Simulation summary

Crystal & Symmetry & System & Functional & Remark & Energy relative to the P3m1 order [meV/atom] \\
\hline
Hf$_3$TiBi$_2$As$_2$ & #164 & P-3m1 order with 0% unlike pairs & r2SCAN+SOC & doubtful: it includes the strain energy of another functional's geometry & 3.217 \\
Ti$_3$TaAl$_2$N$_2$ & #164 & P-3m1 order with 0% unlike pairs & PET-OMat-S (machine-learned potential) & - & 18.45 \\